Simulation summary

clean TiN(100) surface, reaction HfCl4 → HfCl3* + Cl* at a full inhibitor layer of ethanol (bound by EtOH → C2H5O* + ½ H2; 6.7 per nm²), 1.78 nm² supercell, gas pressure 10 Pa
functional: transition-state theory on r²SCAN+rVV10
remark: not checked against measurements; from a constrained structure, not a true saddle; the top is only an upper limit; the top may be a constrained point on the way into the layer; with estimated vibrations
log10 of the attempt frequency for reaction from the adsorbed state in s⁻¹ at 250 °C: 11.6
log10 of the surface reaction rate constant relative to the adsorbed state, k in s⁻¹, T = 250 °C: 2.7
log10 of the reverse rate constant in s⁻¹ at 250 °C: -3.4
base-10 logarithm of the reactive sticking coefficient, 250 °C: -11.2

bare Ru(0001) surface, reaction [CH3O3S]* + HfCl4 → Cl* + [CH3O3S]HfCl3* at a full inhibitor layer of methanesulfonic acid (bound by MeSO3H → CH3SO3* + ½ H2; 5.7 per nm²), 1.57 nm² supercell, gas pressure 10 Pa
functional: transition-state theory on r²SCAN+rVV10
remark: not checked against measurements; from a constrained structure, not a true saddle; the top may be a constrained point on the way into the layer; with estimated vibrations
log10 of the attempt frequency for reaction from the adsorbed state in s⁻¹ at 250 °C: 13.2
log10 of the surface reaction rate constant relative to the adsorbed state, k in s⁻¹, T = 250 °C: -1.5

bare W(110) surface, reaction AlEt3 → AlEt2* + Et* (AlEt3 = triethylaluminium) at a full inhibitor layer of aniline (bound by aniline → C6H6N* + ½ H2; 2.7 per nm²), 1.48 nm² supercell, gas pressure 10 Pa
functional: transition-state theory on r²SCAN+rVV10
remark: not checked against measurements; an unconfirmed saddle; with estimated vibrations
log10 of the attempt frequency for reaction from the adsorbed state in s⁻¹ at 250 °C: 13.0
log10 of the surface reaction rate constant relative to the adsorbed state, k in s⁻¹, T = 250 °C: -9.9

a-HfO2 with a surface OH coverage of 6.7 per nm², reaction [C7H7N]H* + Hf(NMe2)4 → [C7H7N]Hf(NMe2)3* + HNMe2 (Hf(NMe2)4 = tetrakis(dimethylamido)hafnium) at a full inhibitor layer of p-toluidine (bound by toluidine + OH* → C7H8N* + H2O; 4.2 per nm²), 1.19 nm² supercell, gas pressure 10 Pa
functional: transition-state theory on r²SCAN+rVV10
remark: not checked against measurements; from a constrained structure, not a true saddle; one patch of a glass that a learned potential made; with estimated vibrations
log10 of the attempt frequency for reaction from the adsorbed state in s⁻¹ at 250 °C: 7.5
log10 of the surface reaction rate constant relative to the adsorbed state, k in s⁻¹, T = 250 °C: -36.8

a-Si3N4 with 4.3 NH2/nm² and 4.3 NH/nm², reaction N-H* + MoCp2H2 → N-MoH2(C5H5)* + CpH (MoCp2H2 = bis(cyclopentadienyl)dihydridomolybdenum) at a full inhibitor layer of acetic acid (bound by AcOH + NH2* → C2H3O2* + NH3; 4.3 per nm²), less one molecule per cell,, 1.16 nm² supercell, gas pressure 10 Pa
functional: transition-state theory on r²SCAN+rVV10
remark: not checked against measurements; its edge-sharing tetrahedra may be unusually reactive; one patch of a glass that a learned potential made; the slab has a lower form; with estimated vibrations
log10 of the attempt frequency for reaction from the adsorbed state in s⁻¹ at 250 °C: 11.5
log10 of the surface reaction rate constant relative to the adsorbed state, k in s⁻¹, T = 250 °C: -21.4

a-SiO2 with a surface OH coverage of 4.1 per nm², reaction O-[C10H23Si]* + Hf(NMe2)4 → O-Hf(NMe2)3* + [C10H23Si]NMe2 (Hf(NMe2)4 = tetrakis(dimethylamido)hafnium) at a full inhibitor layer of (dimethylamino)dimethyl(octyl)silane (bound by SiMe2(nOct)(NMe2) + H* → SiC10H23* + C2H7N; 2.8 per nm²), 1.45 nm² supercell, gas pressure 10 Pa
functional: transition-state theory on r²SCAN+rVV10
remark: not checked against measurements; one patch of a glass that a learned potential made; the slab has a lower form; with estimated vibrations
log10 of the attempt frequency for reaction from the adsorbed state in s⁻¹ at 250 °C: 9.9
log10 of the surface reaction rate constant relative to the adsorbed state, k in s⁻¹, T = 250 °C: -17.8

bare Cu(111) surface, reaction [C6H6N]* + AlEt3 → Et* + [C6H6N]AlEt2 (AlEt3 = triethylaluminium) at a full inhibitor layer of aniline (bound by aniline → C6H6N* + ½ H2; 5.4 per nm²), less one molecule per cell,, 1.48 nm² supercell, gas pressure 10 Pa
functional: transition-state theory on r²SCAN+rVV10
remark: not checked against measurements; a lower path may exist; from a constrained structure, not a true saddle; with estimated vibrations
log10 of the attempt frequency for reaction from the adsorbed state in s⁻¹ at 250 °C: 11.7
log10 of the surface reaction rate constant relative to the adsorbed state, k in s⁻¹, T = 250 °C: -11.8

amorphous MoO3 with an OH density of 4.1 nm⁻², as a model of native Mo oxide, reaction Mo(MeCp)(CO)2(NO) → Mo(CO)2(NO)* + MeCp* (Mo(MeCp)(CO)2(NO) = dicarbonyl(methylcyclopentadienyl)(nitrosyl)molybdenum), 1.46 nm² supercell, gas pressure 10 Pa
functional: transition-state theory on r²SCAN+rVV10
remark: this method missed its lab check on sticking probabilities; a lower path may exist; a structure isn't fully relaxed; one patch of a glass that a learned potential made; the saddle may be that of another motion; with estimated vibrations
log10 of the attempt frequency for reaction from the adsorbed state in s⁻¹ at 250 °C: 12.0
log10 of the surface reaction rate constant relative to the adsorbed state, k in s⁻¹, T = 250 °C: -10.0